Simulation summary

(0 0 1) Ge2 La3 Ni3 surface [Cmcm, No. 63], 7.9 Å film by optB88-vdW (remark: doubtful: it includes the strain energy of another functional's geometry) => surface energy 1.44 J/m²
(10-10) Ge2 Ir2 La1 Mg1 surface [P-3m1, No. 164], 15.0 Å film by r²SCAN => computed band gap 0.00 eV
Hf1 Pt1 Se6 Sn1 [Cm, No. 8], ultrathin sheet, 1 layer by HSE06+D3 => electron affinity 4.59 eV
Al5 As2 Ga1 P4 [P3m1, No. 156], V_P^0 (site 4 of 4), 36-atom cell by BEEF-vdW => largest spin moment on one atom 0.066 μB